Calculated properties

Task: estimate the PET-OMAD-S (machine-learned potential) result for orthorhombic Sn2CuAu3 [Immm, No. 71].
Answer: lowest zone-centre optic mode frequency (negative when imaginary) 20.25 cm^-1

Q: What does PET-OMat-S (machine-learned potential) give for trigonal CrMo5Ti2N8 [P3m1, No. 156] ((0001) biaxial strain, ε = +1%)?
A: The E(ε) − E(0) is 3.548 meV atom⁻¹ and the ⟨σ∥⟩ (tension positive) is 5.666 GPa.

Task: estimate the PET-OMAD-S (machine-learned potential) result for orthorhombic VTa3C4 [Pmmm, No. 47] (remark: without LO-TO splitting).
Answer: highest optical phonon frequency at Γ 739 cm^-1

Task: estimate the MACE-MPA-0 (machine-learned potential) result for trigonal Zr2HfSi3C6 [P31m, No. 157].
Answer: lowest zone-centre optic mode frequency (negative when imaginary) 85.77 cm^-1

Q: What does hybrid DFT (HSE06) give for orthorhombic Ti2PbBaO6 [Pmm2, No. 25] ((010) biaxial strain, ε = -1.6%)?
A: The calculated band gap is 3.11 eV.

Q: What does DFT (LDA) give for tetragonal Pd3Ru2Si10 [I4/mmm, No. 139]?
A: The ΔHf is -0.33 eV atom⁻¹.

Q: What does PET-OMat-S (machine-learned potential) give for A15 Ta3Ge?
A: The K0 is 180 GPa.

Task: estimate the DFT (PBE) result for TiNb2CN2 [P-3m1].
Answer: atomic volume 10.6 Å³ per atom

Task: estimate the MS2 result for a freestanding sheet of ordered GaSe0.5S0.5 (remark: doubtful).
Answer: ionisation energy 6.18 eV

Q: What does DFT (PBE) give for monoclinic PdPt3Ge4 [Pm, No. 6] (-2% strain applied along the [010] axis)?
A: The atomic volume is 16.7 Å³ per atom.

Task: estimate the PET-OMat-S (machine-learned potential) result for fluorite-type CoSi2 [Fm-3m, No. 225] (remark: without LO-TO splitting).
Answer: highest optical phonon frequency at Γ 342 cm^-1

Task: estimate the mBJ result for Hf2Zr3O10 [R-3m] (+3% biaxial strain in the (11-20) plane).
Answer: calculated Eg (direct) 4.630 eV

Q: What does MACE-MPA-0 (machine-learned potential) give for tetragonal ZrNb3O8 [I-42m, No. 121] ((110) biaxial strain, ε = -1.5%)?
A: The E(ε) − E(0) is -3.899 meV atom⁻¹ and the ⟨σ∥⟩ (tension positive) is -0.254 GPa.

Q: What does DFT (PBEsol) give for cubic AgPdK2F6 [Fm-3m, No. 225]?
A: The calculated band gap is 0.00 eV.

Task: estimate the PBE+D3(BJ) result for trigonal ordered WS1.25Se0.75 [P3m1, No. 156].
Answer: calculated band gap 0.46 eV

Task: estimate the DFT (PBEsol) result for orthorhombic VZrSiGe [Pmm2, No. 25] (under 2.5 GPa pressure).
Answer: longest Ge–X distance (X = first-shell neighbor) 3.073 Å and relative volume variation -1.701 %

Q: What does DFT (PBEsol) give for monoclinic HfCrAgS4 [P2/m, No. 10]?
A: The a-axis lattice constant is 6.006 Å, the lattice constant b is 3.535 Å, the unit-cell edge length c is 6.355 Å, the density is 5.743 g cm⁻³, the mean nearest-neighbour distance is 2.456 Å and the β angle of the conventional unit cell is 91.14 degrees.

Task: estimate the DFT (PBE) result for tetragonal TlS [I4/mcm, No. 140].
Answer: atomic volume 25.7 Å³ per atom

Q: What does DFT (PBEsol) give for tetragonal NiCo5Ta2Ti2 [P4mm, No. 99] (-2% strain applied along the [001] axis)?
A: The mean ε_trans is 0.904 %.

Q: What does DFT (r2SCAN) give for tetragonal TaAlPb2O6 [P4/mmm, No. 123]?
A: The ΔHf is -2.50 eV atom⁻¹.

Task: estimate the DFT (PBEsol) result for monoclinic SnGe3Si2N8 [Pm, No. 6] (-1.6% strain applied along the [010] axis).
Answer: calculated band gap 2.13 eV

Task: estimate the PBE+D3 result for 1T-SnSe2 (under +3% shear between [1-100] and [11-20]).
Answer: E(ε) − E(0) 2.788 meV atom⁻¹ and τ_shear 1.107 GPa

Q: What does DFT (PBE) give for orthorhombic Ni3Pt [Cmmm, No. 65]?
A: The a-axis lattice constant is 5.162 Å, the lattice constant b is 7.208 Å, the unit-cell edge length c is 2.641 Å, the density is 12.55 g cm⁻³, the mean nearest-neighbour distance is 2.580 Å and the shortest Pt–X distance (X in the first shell) is 2.580 Å.

Q: What does DFT (r2SCAN) give for monoclinic TaCrN2 [Cm, No. 8] (remark: not the ground state)?
A: The DOS within ~0.2 eV of EF is 0.488 states/eV per atom, the avg. Fermi velocity vF is 4.048 10⁵ m/s, the DOS spin polarization near EF is 12.64 % and the maximum atom-resolved spin moment is 2.430 μ_B.